Computed values

compound; symmetry; system; functional; remark; calculated bandgap [eV]
trigonal Mn8SeTe7; P3m1; cell parameters taken from Zn8SeTe7; r2SCAN meta-GGA; doubtful: the gap is so narrow that the bands may be crossed or inverted; 0.05